## hcp metallic silver in P6₃/mmc, lithium substitutional, sublattice concentration 1/36
MACE-MPA-0 (machine-learned potential) results
substitutional energy: -0.58 eV

## Cd4 Hg1 S3 Te2 in Cm, tellurium-site arsenic (next to 2 Cd and 2 Hg), sublattice concentration 1/6
DFT-HSE06 results
remark: doubtful: it includes the strain energy of another functional's geometry
substitutional energy: 1.51 eV

## SrPt2In2 in P-1, Al substituting for In (4-fold site), 1 in 12
DFT-HSE06 results
remark: doubtful: it includes the strain energy of another functional's geometry
substitutional energy: -0.44 eV

## corundum-type dititanium trioxide, titanium-site antimony, sublattice concentration 1/16
r2SCAN+D3(BJ)-ATM results
remark: doubtful: it includes the strain energy of another functional's geometry
substitutional energy: 6.95 eV

## NbW2MoS8 in P1, Bi substituting for W (site 1 of 2), 1 in 6
r2SCAN+rVV10 results
substitutional energy: 4.85 eV

## MnPdTe in R3m, V substituting for Mn, 1 in 8
PET-OMat-S (machine-learned potential) results
substitutional energy: 0.61 eV

## B3 Ru2 in P6₃/mmc, ruthenium-site sodium, sublattice concentration 1/16
r2SCAN+D3(BJ) results
substitutional energy: 5.03 eV

## Cu1 Mn1 Rh1 Se4 in Imma, selenium-site antimony (next to 1 Cu, 2 Mn and 1 Rh), sublattice concentration 1/16
DFT-r2SCAN results
remark: not the ground state
substitutional energy: 1.13 eV

## C1 Hf4 N4 Ti1 in I4/m, nitrogen-site arsenic, sublattice concentration 1/16
WC results
remark: doubtful: it includes the strain energy of another functional's geometry
substitutional energy: 5.69 eV

## Co1 Sn2 Ta6 in P31m, tin-site lead, sublattice concentration 1/6
PET-MAD-S 1.6 (machine-learned potential) results
substitutional energy: 1.08 eV

## Si4 Zr5 in P6₃/mcm, silicon-site arsenic (13-fold site), sublattice concentration 1/16
r2SCAN+SOC results
remark: doubtful: it includes the strain energy of another functional's geometry
substitutional energy: -0.89 eV

## Se8 Sn3 Zr1 in P2/m, selenium-site bismuth (site 1 of 3), sublattice concentration 1/16
r2SCAN+D3(BJ) results
substitutional energy: 1.68 eV

## Al2 O6 W1 in P4₂/mnm, tungsten-site tantalum, sublattice concentration 1/4
BEEF-vdW results
remark: doubtful: it includes the strain energy of another functional's geometry
substitutional energy: -0.89 eV

## niobium(IV) selenide in P-6m2, niobium-site iridium (site 1 of 3), sublattice concentration 1/12
OFR2 results
remark: doubtful: it includes the strain energy of another functional's geometry
substitutional energy: 1.71 eV

## α-iron disilicide, iron-site beryllium, sublattice concentration 1/8
BEEF-vdW results
substitutional energy: 2.08 eV

## TiS in P63/mmc, Zr substituting for Ti, 1 in 18
r2SCAN+SOC results
substitutional energy: -0.04 eV

## antiperovskite Ca3SnO in Pm-3m, Te substituting for Sn, 1 in 7
DFT-PBEsol results
substitutional energy: 0.25 eV

## gamma-GaSe in R3m, Zn substituting for Se (site 2 of 2), 1 in 14
rev-vdW-DF2 results
substitutional energy: 3.19 eV

## P1 Pd5 Sn1 in P4/mmm, tin-site indium, sublattice concentration 1/4
optB88-vdW results
remark: doubtful: it includes the strain energy of another functional's geometry
substitutional energy: -0.67 eV

## lead monosulfide in P2₁/m, lead-site tin (6-fold site), sublattice concentration 1/16
WC results
remark: doubtful: it includes the strain energy of another functional's geometry
substitutional energy: 0.16 eV

## Ca1 Ga3 Rh1 in I4mm, gallium-site lithium (8-fold site), sublattice concentration 1/15
DFT-PBEsol results
substitutional energy: 0.61 eV

## In3 Ni2 in P-3m1, indium-site erbium (11-fold site), sublattice concentration 1/18
DFT-r2SCAN results
remark: doubtful: it includes the strain energy of another functional's geometry
substitutional energy: -0.09 eV

## Mg1 Pb3 S6 Sn2 in P3m1, lead-site germanium (site 1 of 3), sublattice concentration 1/9
DFT-r2SCAN results
substitutional energy: 0.94 eV

## Co1 Pt1 Ru1 Ta1 in Pmmm, cobalt-site rhodium, sublattice concentration 1/8
DFT (LDA) results
remark: doubtful: it includes the strain energy of another functional's geometry
substitutional energy: -0.42 eV

## ZrSiS in P4/nmm, Sb substituting for Si, 1 in 8
PET-OMat-S (machine-learned potential) results
substitutional energy: 1.26 eV

## V3Al in P4/mmm, Cr substituting for V (9-fold site), 1 in 24
MS-B86bl results
remark: doubtful: it includes the strain energy of another functional's geometry
substitutional energy: 0.53 eV

## scandium orthoaluminate perovskite, aluminum-site nickel, sublattice concentration 1/8
DFT-HSE06 results
substitutional energy: 5.56 eV

## Pb7S4Se3 in Cm, Au substituting for Pb (site 7 of 7), 1 in 21
DFT-PBEsol results
substitutional energy: 2.10 eV

## Al3 Pd5 in Pbam, aluminum-site gallium (8-fold site), sublattice concentration 1/12
r2SCAN+SOC results
remark: doubtful: it includes the strain energy of another functional's geometry
substitutional energy: 0.59 eV

## ScRu4Sn3 in I4/mmm, Al substituting for Sn (site 2 of 2), 1 in 12
MACE-MPA-0 (machine-learned potential) results
substitutional energy: -0.84 eV

## Mg1 Se5 Te2 Zn6 in R3m, zinc-site gold (site 2 of 6), sublattice concentration 1/18
PBEsol+D3 results
remark: doubtful: it includes the strain energy of another functional's geometry
substitutional energy: 1.44 eV

## δ′-dititanium nitride, titanium-site gold, sublattice concentration 1/20
optB88-vdW results
remark: doubtful: it includes the strain energy of another functional's geometry
substitutional energy: 3.32 eV